crystal	symmetry	theory	bulk modulus [GPa]
CaCd7O8	P3m1	DFT-PBEsol	96
Ta<sub>2</sub>NbRu<sub>6</sub>Pt<sub>3</sub>	C2/m, monoclinic	DFT-PBEsol	307
Sc<sub>2</sub>MnCo<sub>2</sub>Sn	P-3m1, trigonal	MACE-MPA-0 (machine-learned potential)	92
Zr<sub>2</sub>Au<sub>3</sub>Ag	P4mm, tetragonal	DFT-PBEsol	157
SrCd<sub>2</sub>O<sub>3</sub>	Immm, orthorhombic	DFT-PBEsol	105
HfIr<sub>7</sub>	Fm-3m, cubic	MACE-MPA-0 (machine-learned potential)	332
Ba<sub>2</sub>Nb<sub>2</sub>Se<sub>2</sub>OF<sub>2</sub>	I4/mmm, tetragonal	DFT-PBEsol	84
In2PSb	R3m	DFT (LDA)	56
SrPb<sub>5</sub>S<sub>6</sub>	C2/m, monoclinic	DFT-PBEsol	59
Al3PAsSb	P3m1	PET-MAD-S 1.6 (machine-learned potential)	64
TaNb<sub>2</sub>	Fd-3m, cubic	DFT-HSE06	197
V3Mo2	I4/mmm	PET-OMAD-S (machine-learned potential)	202
CaMg4Ge3	P4/mmm	PET-OMAD-S (machine-learned potential)	49
TaMoSi	Cmcm, orthorhombic	MACE-MPA-0 (machine-learned potential)	248
TiNiSi<sub>4</sub>	R-3m, rhombohedral	DFT-PBEsol	142
La2GdAl3Te6	P1	DFT-r2SCAN	51
Cs2K2ZnBiP	R3m	SevenNet-0 (machine-learned potential)	11
MgHfIrAl	F-43m, cubic	BEEF-vdW	144
Zr<sub>3</sub>Ti<sub>3</sub>Si<sub>2</sub>P	P-62m, hexagonal	DFT-PBEsol	154
ordered ZnS<sub>0.8</sub>Te<sub>0.2</sub>	Imm2, orthorhombic	PET-OMAD-S+D3(BJ) (machine-learned potential)	74
Cd3BAsO3	P63/mmc	SevenNet-l3i5 (machine-learned potential)	68
Ba2Y2Ag2S2TeSe3	Cm	DFT-PBEsol	52
K2Ca2PAs	P4mm	DFT-PBEsol	24
TaPdGe<sub>2</sub>	P4/nmm, tetragonal	DFT-HSE06	168
MgY<sub>2</sub>ScC	P4/mmm, tetragonal	DFT-PBEsol	75
SrZn3Al4	P4/mmm	PET-MAD-S 1.6 (machine-learned potential)	66
Si<sub>3</sub>GeS<sub>4</sub>Se<sub>4</sub>	Imm2, orthorhombic	HSE06+D3(BJ)	22
ordered ZnS<sub>0.25</sub>Se<sub>0.75</sub>	P-4m2, tetragonal	PET-OMAD-S (machine-learned potential)	65
Ba2SrS3	P-3m1	PET-MAD-S 1.6+D3(BJ) (machine-learned potential)	49
Rb3WO3F3	R3	DFT-PBEsol	32
CaAg<sub>2</sub>Sn	P4/mmm, tetragonal	DFT-PBEsol	64
BaYPd2P2	P-3m1	PET-OMat-S (machine-learned potential)	84